optB88-vdW//rev-vdW-DF2 gives SiH3N(CH3)2 adsorbed on Si-terminated NbSi2(10-12) (remark: the same calculation in rev-vdW-DF2 missed its lab check; some starts fell apart, so it may be short-lived) a ΔE_ads (negative for stable adsorption) of -1.52 eV and a formation energy w.r.t. CH₄(g) + NH₃(g) + SiH₄(g) + H₂(g) of 0.05 eV.